Computed values

When the reaction SiH2(NEt2)2 → SiH(NEt2)2* + H* (SiH2(NEt2)2 = bis(diethylamino)silane) on Mo (110), bare (1.12 nm² cell, gas at 10 Pa) is calculated with transition-state theory on optB88-vdW//r²SCAN+rVV10 (remark: r2SCAN+rVV10 missed its lab check on sticking probabilities; an upper limit; no saddle was found), the log10 of the reaction probability per collision (250 °C) is 0.0.

When the reaction O-H* + AlMe2(OiPr) → O-AlMe(OiPr)* + CH4 (first ligand exchange) on hydroxylated monoclinic HfO2(-111), with 2.3 terminal OH and 2.3 bridging OH per nm² (1.31 nm² cell) is calculated with r²SCAN+rVV10 (remark: this method missed its lab check on barriers), the activation barrier (from the adsorbed state) is 0.66 eV, the transition-state energy (relative to the separated reactants) is -2.72 eV and the reverse barrier (from the adsorbed products) is 1.88 eV.

We ran HSE06 on r²SCAN geometries on an O atom (bonded to 2 In and 1 Ga; 2.66 Å from the defect) at an O vacancy holding two H (charge +2; as one H on metal and a hydroxyl; the missing O was bonded to 2 In and 2 Ga; nearest metals Ga at 2.0 Å, In at 2.2 Å, Ga at 2.2 Å, In at 2.7 Å and Ga at 3.4 Å) in amorphous In-Ga-O with In:Ga = 3:1 (remark: such values missed their lab check; a learned potential made the glass) and found that its quadrupole coupling C_Q of ¹⁷O is 4.09 MHz.

We ran CCSD(T)//ωB97X-D3(BJ) on the gas-phase dissociative ionization e⁻ + SiH(OMe)3 → SiH(OMe)2⁺ + OCH3 + 2 e⁻ (remark: not checked against measurements) and found that its thermochemical threshold energy at 0 K is 11.62 eV.

We ran r²SCAN on HSE06 geometries on a carbon self-interstitial next to a carbon self-interstitial (Cᵢ–Cᵢ) in C (Fd3̄m, #227) (charge +1, spin 1/2, about C2h symmetry, nucleus: C with 4 C at 1.55 to 1.65 Å, 2.4 Å from the atom with the most spin, mean of 2 alike) (remark: in a test radical the isotropic part was over 25% off the all-electron value) and found that its isotropic ¹³C hyperfine coupling a is 40.4 MHz and its axial ¹³C hyperfine coupling b (A∥ = a + 2b) is 1.35 MHz.

When an iridium dopant on a silicon site (IrSi) in alpha-quartz SiO₂ (net spin 2 μB at charge -3 and 1 μB at charge -4) is calculated with HSE06 hybrid DFT (remark: the spin is unsure; an unsure charge correction; such values missed their lab check), the relaxation energy (charge -3, from the geometry of charge -4) is 1.00 eV, the Huang Rhys factor (charge -3, from the geometry of charge -4) is 24, the effective phonon energy (charge -3, along the -3/-4 configuration coordinate) is 31 meV, the relaxation energy (charge -4, from the geometry of charge -3) is 1.03 eV, the Huang Rhys factor (charge -4, from the geometry of charge -3) is 25 and the effective phonon energy (charge -4, along the -3/-4 configuration coordinate) is 32 meV.

When P on the Co site at the Σ11 (113)[11̄0] symmetric tilt grain boundary of fluorite-structured CoSi₂ (2.13 solute atoms per nm²) is calculated with LAK + Landauer transport (remark: the same calculation in r2SCAN missed its lab check on pure metals' clean boundaries; may not be converged), the specific resistance added to the clean boundary's is 0.080 fΩ m², the specific resistance is 2.15 fΩ m², the mean electron reflection probability is 63.1 % and the Landauer conductance per area is 0.2939 ×10¹⁵ S/m².

We ran LC-ωPBE-D3(BJ)/SMD//B3LYP-D4 on the cleavage of the Si–N bond of the silicon nitride cluster model Si(NH₂)(OH)₂-NH₂ by H₃PO₄ in aqueous solution (3 further explicit waters, etchant at 1 mol/L, associative path) (remark: this method missed its lab check; ωB97M-V's Si-N barriers are far below those from measured etch rates) and found that its Gibbs energy barrier at 25 °C (largest rise from the reactants or any minimum reached first) is 40.3 kJ/mol and its log10 of the Eyring rate per bond in s⁻¹ (25 °C, 1 mol/L of etchant) is 5.7.

When the reaction Cu(C2H5)* + H* → Cu* + C2H6* on Al-terminated θ-CuAl2(001) is calculated with harmonic transition-state theory on optB88-vdW//rev-vdW-DF2 (remark: the same calculation in rev-vdW-DF2 missed its lab check on barriers; the surface itself rearranges), the log10 of the backward rate constant in s⁻¹ (300 °C, per site at unit coverages) is 2.5.

We ran GGA-PBEsol on Rb₄Au₇Sn₂ (R3̄m, #166) (r2SCAN structure) and found that its mean Fermi velocity is 5.34 ×10⁵ m/s.

When polar orthorhombic (Pca21) HfO₂ with Sc on 3.12% of the cation sites and Ta on 3.12% of the cation sites (stress-free, one quasi-random Hf30ScTaO64 cell) is calculated with r2SCAN meta-GGA, the mean static permittivity (at fixed strain) is 22.0, the static permittivity along the long axis a (at fixed strain) is 19.5, the static permittivity along b (at fixed strain) is 24.0 and the static permittivity along the polar axis c (at fixed strain) is 22.4.

We ran r²SCAN+rVV10 on a monolayer of HfSe₂ stacked on an identically oriented ZrSe₂ monolayer in the AbC AbC arrangement (sites lettered from the bottom, anions in capitals, strained to a common lattice) (remark: not checked against measurements) and found that its valence band maximum relative to the vacuum above (at Γ) is -5.899 eV, its share of the valence band maximum on layer 1 from the bottom is 76 %, its share of the valence band maximum on layer 2 from the bottom is 24 %, its conduction band minimum relative to the vacuum above (at M) is -5.158 eV, its share of the conduction band minimum on layer 1 from the bottom is 95 % and its share of the conduction band minimum on layer 2 from the bottom is 5 %.

When the etch step (*Si)SiH2(OH) + H(g) → *Si• + SiH3(OH)(g) (H• breaking the last Si-Si back bond) on Si(111) surface with each topmost Si atom bonded to one H atom (1.15 nm² cell) is calculated with RPBE//r²SCAN+rVV10 (remark: not checked against measurements; a state may be no true minimum), the reaction energy (from the separated reactants to the adsorbed products, before desorption) is -1.15 eV and the desorption energy of the gaseous product is -0.17 eV.

When 2H-stacked MoSe₂ (P63/mmc) in which chlorine substitutes for 2.08% of the selenium atoms (impurity density 6.7×10²⁰ cm⁻³) (bulk layered crystal, periodic array of neutral dopants, at the undoped r2SCAN+rVV10 lattice, no spin-orbit coupling) is calculated with HSE06 on r²SCAN+rVV10 geometries (remark: not checked against measurements; its carriers are neither clearly free nor bound), the energy of the conduction valley at 0.25 of the way from K to H relative to the band edge (undoped host) is 0.170 eV, the depth of the valence valley at K below the valence band edge (undoped host) is 0.272 eV and the change on doping in the depth of the valence valley at K below the valence band edge is -0.010 eV.

We ran r2SCAN meta-GGA on a Ga atom (bonded to 4 O; to 5 O without the defect; 2.31 Å from the defect) at an O vacancy holding one H (charge +1; as H on metal; the missing O was bonded to 4 Ga; nearest metals Ga at 1.8 Å, Ga at 2.1 Å, Ga at 2.2 Å, Ga at 2.3 Å and Ga at 3.4 Å) in Ga₂O₃ in the amorphous phase (remark: such values missed their lab check; a learned potential made the glass) and found that its quadrupole coupling C_Q of ⁷¹Ga is 20.0 MHz and its field-gradient asymmetry η is 0.82.

We ran ωB97M-V//ωB97X-D3(BJ) on the AlCl⁺ + Cl dissociation pathway of isolated AlCl₂⁺ (remark: not checked against measurements) and found that its dissociation energy at 0 K is 4.40 eV.

We ran LC-ωPBE-D3(BJ)/SMD//B3LYP-D4 on B–N bond cleavage in B(OH)₂-NHSiH₃ (a cluster model of SiBN) by F⁻ in aqueous solution (3 further explicit waters, etchant at 1 mol/L, associative path) (remark: this method missed its lab check; the change with temperature is unreliable) and found that its log10 of the Eyring rate per bond in s⁻¹ (80 °C, 1 mol/L of etchant) is 0.5.

When adsorbed atomic O on the (0001) surface of Ru (P63/mmc) (unreconstructed, with the B step (close-packed, with a triangular microfacet), on the vicinal (01-19) surface with terraces 10.5 Å wide on average, between A and B steps in turn, one O per 8.1 Å of step, with O in the terrace's middle, in an hcp hollow, bonded to 3 Ru of the terrace) is calculated with GGA-PBEsol (remark: converged only to about 0.04 eV), the change in the work function from the clean surface's is 0.03 eV.

We ran ωB97M-V/SMD//B3LYP-D4 with 12 explicit outer waters on aqueous [As(C2O4)(OH)4]⁻ (octahedral, singlet, ligand bound by 2 carboxyl O; ligand, in any protonation state: oxalate) and found that its total intrinsic atomic orbital charge on the outer waters is -0.10 e.

We ran harmonic transition-state theory on optB88-vdW//rev-vdW-DF2 on the reaction CHCHCHCC* → CHCHCH* + C2* on Ni/Si-terminated NiSi(111) (remark: the same calculation in rev-vdW-DF2 missed its lab check on barriers) and found that its log10 of the forward rate constant in s⁻¹ (200 °C) is -3.2, its log10 of the forward rate constant in s⁻¹ (300 °C) is -0.4, its log10 of the forward rate constant in s⁻¹ (400 °C) is 1.6 and its log10 of the backward rate constant in s⁻¹ (300 °C, per site at unit coverages) is -0.7.

When a single gas-phase pair of neutral Kr and La atoms (lowest electronic state found, classical scattering by the repulsive part of the potential, Kr striking La at rest, by laboratory energy) is calculated with scalar-relativistic r²SCAN (remark: not checked against measurements), the nuclear stopping cross section (at 160 eV) is 438 eV Å², the nuclear stopping cross section (at 481 eV) is 791 eV Å², the nuclear stopping cross section (at 1603 eV) is 1400 eV Å² and the nuclear stopping cross section (at 4810 eV) is 2210 eV Å².

When an ordered monolayer of the thiol C10H5F17S (R-SH → RS* + ½ H2, R = 1H,1H,2H,2H-perfluorodecyl) on bare (111)-oriented silver surface is calculated with r²SCAN+rVV10 on rev-vdW-DF2 geometries (remark: this kind of calculation missed its lab check; without the metal adatoms that real thiolates bind), the packing density with the lowest energy per molecule (out of 2.32, 2.78 and 3.47) is 2.78 molecules/nm².

We ran r²SCAN on r²SCAN+rVV10 geometries on one H2 molecule in Al₂O₃ glass (at one cell's bottleneck, in a ring of 4 Al and 4 O atoms, centred 1.88 Å from the nearest atom of the undisturbed glass, closest contact H to O 1.99 Å) (remark: not checked against measurements; a learned potential made the glass) and found that its barrier to permeation (highest point of the easiest path through the glass, relative to the free gas) is 2.14 eV and its barrier to diffusion (highest point of the easiest path through the glass, relative to the lowest site) is 1.84 eV.

When a Ga atom (neighbours O at 1.83, 1.84, 1.85 and 1.91 Å; H at 1.94 Å; nearest metal Zn at 2.90 Å; 1.94 Å from the defect) at interstitial H (charge 0; as H on metal; nearest metals Zn at 1.9 Å, Ga at 1.9 Å, Ga at 2.2 Å, Ga at 2.9 Å and Zn at 2.9 Å) in amorphous Ga-Zn-O with Ga:Zn = 5:1 is calculated with LAK on r²SCAN geometries (remark: a learned potential made the glass; the isotropic part lacks core polarization; this form is never the stable one in HSE06), the isotropic ⁶⁹Ga hyperfine coupling is -81.5 MHz, the principal ⁶⁹Ga hyperfine value (smallest in size) is -63.9 MHz, the principal ⁶⁹Ga hyperfine value (middle in size) is -88.9 MHz and the principal ⁶⁹Ga hyperfine value (largest in size) is -91.7 MHz.

We ran r²SCAN+rVV10 on the reaction HfCp(NMe2)3 → Hf(C5H5)(NMe2)2* + NMe2* (HfCp(NMe2)3 = (cyclopentadienyl)tris(dimethylamido)hafnium) at a full inhibitor layer of thiophene (bound by thiophene → C4H4S*; 2.7 per nm²) on W (110), bare (1.48 nm² cell) (remark: not checked against measurements; other bonds change too) and found that its transition-state energy (relative to the separated reactants) is 0.15 eV, its activation barrier (from the adsorbed state) is 1.19 eV, its shift of the transition-state energy by the inhibitor (inhibited less uninhibited surface, each at its best site) is 3.12 eV and its reaction energy (from the separated reactants to the adsorbed products) is -0.95 eV.

When the reaction O-H* + MoOCl4 → O-MoCl4(OH)* on OH/4H-SiC(0001) (one OH on every first-layer Si) (0.98 nm² cell) is calculated with optB88-vdW//r²SCAN+rVV10 (remark: r2SCAN+rVV10 missed its lab check on barriers; a lower path may exist; an electron probably moves on adsorption; on the hexagonally stacked one of this polytype's two terraces), the activation barrier (from the adsorbed state) is 1.34 eV.

When an O atom (of a hydroxyl; neighbours Zn at 1.96 Å (which has 4 O), In at 2.13 Å (5 O); H at 0.979 Å; 0.98 Å from the defect) at interstitial H (charge +1; as a hydroxyl; nearest metals Zn at 2.3 Å, In at 2.5 Å, Zn at 2.6 Å, In at 2.7 Å and Zn at 3.2 Å) in In-Ga-Zn oxide (amorphous, 1:1:2 metal atomic ratio) (1 eV broadening, energy scale calibrated to ZnO's measured peak) is calculated with LAK with a full core hole on r²SCAN geometries (remark: not checked against measurements; a learned potential made the glass), the peak cross-section of the O K-edge absorption (the only peak) is 1.31 Mb.

When an O atom (neighbours Zn at 1.90 Å (which has 4 O), Zn at 1.97 Å (4 O), Zn at 2.01 Å (4 O), In at 2.27 Å (6 O)) in amorphous InGaZnO₄ quenched at 270 K/ps (defect-free, quenched sample 3, 1 eV broadening, energy scale calibrated to ZnO's measured peak) is calculated with r²SCAN with a full core hole (remark: such values missed their lab check; a learned potential made the glass), the onset of the O K-edge absorption (where the cross-section reaches 0.25 Mb) is 532.20 eV, the centroid of the O K-edge absorption (over 528 to 548 eV) is 538.40 eV, the peak energy of the O K-edge absorption (1st of 3 peaks) is 534.1 eV, the peak energy of the O K-edge absorption (2nd of 3 peaks) is 537.6 eV and the peak energy of the O K-edge absorption (3rd of 3 peaks) is 544.3 eV.

We ran PBE0-D3(BJ)//ωB97X-D3(BJ) on the gas-phase dissociative ionization e⁻ + GaCl2(SMe) → GaCl(SMe) + Cl⁺ + 2 e⁻ (remark: not checked against measurements) and found that its thermochemical threshold energy at 0 K is 17.14 eV.

When P42/nmc-phase ZrO₂ whose cation sites are 12.5% Sc and whose anion sites are 6.25% F (stress-free, one quasi-random Zr28Sc4O60F4 cell) is calculated with HSE06 hybrid DFT (remark: not checked against measurements; the tetragonal cell is distorted, and is tetragonal only on average), the mean optical permittivity is 4.50.

When wurtzite AlN with 4.17% Ti on the cation sublattice and 4.17% C on the anion sublattice (stress-free, one quasi-random Al46Ti2C2N46 cell) is calculated with HSE06 hybrid DFT, the static permittivity perpendicular to c (at fixed strain) is 8.06 and the static permittivity along c (at fixed strain) is 10.04.

We ran GGA-PBEsol on polar orthorhombic Hf₀.₇₅Zr₀.₂₅O₂ (space group 29) with cation-site Ba at 3.12% and compensating O vacancies on 1.56% of the O sublattice (stress-free, one quasi-random Hf23Zr8BaO63 cell, single domain, axis 1 the long one and 3 along the polarization as counted from fluorite) (remark: not checked against measurements) and found that its elastic constant C44 is 86 GPa, its elastic constant C55 is 83 GPa and its elastic constant C66 is 116 GPa.